Simulation summary

1. Cs2PtS2 in Immm: r2SCAN (remark: doubtful) conduction-band effective mass 1.26 m₀
2. monoclinic Rb₂Be₂BrCl₅ in Cm, No. 8: r2SCAN conduction-band effective mass 0.45 m₀
3. Ge4S7O in Cm: LDA conduction-band effective mass 0.40 m₀
4. rhombohedral In₂Al₃P₂Sb₃ in R3m, No. 160: HSE06 conduction-band effective mass 0.15 m₀
5. rhombohedral LiAgPb₂Cl₆ in R3, No. 146: TASK conduction-band effective mass 1.48 m₀
6. Sc2H2O2SeS in Pm: r2SCAN conduction-band effective mass 1.94 m₀
7. monoclinic Ag₂CdGeSe₃S in Cm, No. 8: r2SCAN conduction-band effective mass 0.08 m₀
8. tetragonal CsRbGeBr₄ in I4mm, No. 107: r2SCAN conduction-band effective mass 0.20 m₀